Simulation summary

Formula, Symmetry, Case, Functional, Result, lab value
CuAuZn2Ge2, R3m, -2% uniaxial strain along [0001], DFT (PBEsol), lattice constant a 4.168 Å; lattice constant c 20.23 Å; density 8.785 g/cm³; mean distance to the nearest neighbour 2.477 Å; shortest distance from Ge to its first shell of neighbours 2.409 Å; longest distance from Ge to its first shell of neighbours 3.069 Å, -
YNiGa4, Cmcm, -, DFT (PBE), lattice constant a 4.109 Å; lattice constant b 15.32 Å; lattice constant c 6.592 Å, -
Ga1 Se1, -, sheet, DFT (PBE), lattice constant a 3.814 Å; mean distance to the nearest neighbour 2.483 Å; height between the outermost atoms 4.821 Å; shortest distance from Ga to its first shell of neighbours 2.470 Å; longest distance from Ga to its first shell of neighbours 2.496 Å, -
21R-SiC, -, +1.5% strain applied along the [0001] axis, DFT (PBE), lattice constant a 3.091 Å; lattice constant c 53.94 Å; density 3.132 g/cm³; mean distance to the nearest neighbour 1.899 Å; shortest distance from C to its first shell of neighbours 1.898 Å; longest distance from C to its first shell of neighbours 1.925 Å, "unstrained SiC (21R, R3m): a = 3.073, c = 52.78 Å; unstrained SiC (phase not stated): density 3.2 g/cm³ (fibre)"
Pt3 Se8 Zr1, C2/m, -3% strain applied along the [001] axis, PBE+D3(BJ), lattice constant a 22.46 Å; lattice constant b 3.778 Å; lattice constant c 6.178 Å; density 8.526 g/cm³; mean distance to the nearest neighbour 2.542 Å; shortest distance from Pt to its first shell of neighbours 2.479 Å, -
Se, P3_121, -, PBE+D3(BJ), lattice constant a 4.060 Å; lattice constant c 5.136 Å; density 5.366 g/cm³; mean distance to the nearest neighbour 2.444 Å; shortest distance from Se to another atom 2.444 Å, "a = 4.366, c = 4.954 Å (γ, A8, 298 K), density 4.8 g/cm³ (hexagonal-rhombohedral, gray)"
Ir2 Mn2 O7, Fd-3m, -, PBE+U, lattice constant a 10.03 Å, -
TiS2, P42/nmc, at 4 GPa, DFT (PBEsol), lattice constant a 4.132 Å; lattice constant c 5.943 Å; density 3.666 g/cm³; mean distance to the nearest neighbour 2.382 Å; mean distance from the S site to its 2 nearest neighbours 2.382 Å, TiS2 (P-3m1) at ambient pressure: density 3.22 g/cm³ (293 K)
S1 Se1 Sn1, P3m1, (0001)-plane biaxial strain: -1.2%, r²SCAN+D3(BJ), lattice constant a 3.698 Å; lattice constant c 30.70 Å; density 5.247 g/cm³; mean distance to the nearest neighbour 2.620 Å; shortest distance from Sn to its first shell of neighbours 2.580 Å; longest distance from Sn to its first shell of neighbours 2.677 Å, -
As2 Cd3 I2 Mn1, P3m1, +2% strain applied along the [1-100] axis, DFT (PBEsol), lattice constant a 4.515 Å; lattice constant c 14.78 Å; density 5.148 g/cm³; mean distance to the nearest neighbour 2.614 Å; shortest distance from As to its first shell of neighbours 2.398 Å; longest distance from As to its first shell of neighbours 2.591 Å, -
Ca1 O12 Pb1 Sb4, P-31m, -, DFT (PBEsol), lattice constant a 5.284 Å; lattice constant c 10.39 Å; density 6.124 g/cm³; mean distance to the nearest neighbour 2.051 Å, -
K2 N6 Ni1 O12 Sr1, Fm-3, at p = 3 GPa, r2SCAN meta-GGA, lattice constant a 10.21 Å; density 3.123 g/cm³; mean distance to the nearest neighbour 1.508 Å; shortest distance from K to its first shell of neighbours 2.953 Å; longest distance from K to its first shell of neighbours 2.953 Å; change in volume -6.096 %, K2 N6 Ni1 O12 Sr1 (Fm-3) at ambient pressure: a = 10.49 Å
B24 Gd3 La1, P4/mmm, -, PBE+U, lattice constant a 4.120 Å; lattice constant c 16.48 Å, -
Gd3 Ge1 Hg4, I4/mcm, -, PBE+U, lattice constant a 8.165 Å; lattice constant c 12.18 Å, -
LiSnV2F9, C2/c, -, PBE+U, lattice constant a 7.726 Å; lattice constant b 12.74 Å; lattice constant c 7.415 Å; β of the conventional cell 94.80 °, -
ordered Cd0.75Zn0.25S0.5Se0.5, P3m1, -, DFT (PBEsol), lattice constant a 4.115 Å; lattice constant c 13.65 Å; density 5.183 g/cm³; mean distance to the nearest neighbour 2.500 Å, -